DFT results

Crystal	Space group	Case	Method	Result
Hf5C4O	R-3m	-	r2SCAN+D3(BJ)-ATM	average volume per atom 12.3 Å3/atom
Mo₂Si	P3̄1m	+1.5% biaxial strain in the (0001) plane	vdW-DF3-opt1	calculated band gap 0.00 eV
DyInCu3Au	R3m	-	GAM	degree of spin polarisation around EF -85.57 %; largest atomic spin magnetic moment 4.496 μB
Cs₃ClBr₂	P3̄m1	-	DFT-LDA	heat of formation -2.28 eV per atom
Li2TaBiO6	R3	+4.5% shear strain between [0001] and [11-20]	DD-RSH-CAM	strong-absorption onset (α = 10 μm⁻¹) 4.271 eV; 589 nm reflectivity 13.83 %; refractive index at a wavelength of 589 nm 2.184; optical constant k at λ = 589 nm 0.000; refractive index at a wavelength of 193 nm 1.927; optical constant k at λ = 193 nm 0.547
CaPbTe2	P4/mmm	-	WC	strong-absorption onset (α = 10 μm⁻¹) 1.471 eV; 589 nm reflectivity 62.50 %; refractive index at a wavelength of 589 nm 4.298; optical constant k at λ = 589 nm 4.217; refractive index at a wavelength of 193 nm 1.075; optical constant k at λ = 193 nm 1.889
Sr2CuZn2Sb3	P63/mmc	at 1.5 GPa	vdW-DF2	calculated band gap 0.00 eV
V₅Pd	P4/mmm	+1.6% biaxial strain in the (001) plane, other dimensions held	DFT (r2SCAN)	DOS near EF (about ±0.2 eV) 1.053 states/eV per atom; total energy per atom referenced to zero strain 9.096 meV atom⁻¹; average of the two in-plane principal stresses (tension taken as positive) 6.706 GPa
HfMn2P2	I4/mmm	-	hybrid DFT (HSE06)	average volume per atom 12.7 Å3/atom
Y8CoAg2	C2/m	+1.5% uniaxial strain along [001]	DFT (PBEsol)	DOS near EF (about ±0.4 eV) 0.981 states/eV per atom; total energy per atom referenced to zero strain 1.030 meV atom⁻¹; uniaxial stress (+ tensile, − compressive) 0.859 GPa
GdAg2In	P4/mmm	P4/mmm order with 67% unlike pairs	DFT (r2SCAN)	magnetic moment per atom 1.88 Bohr magnetons per atom
Sc₄ZrS	C2/c	at 1 GPa	DFT (PBEsol)	DOS near EF (about ±0.4 eV) 1.023 states/eV per atom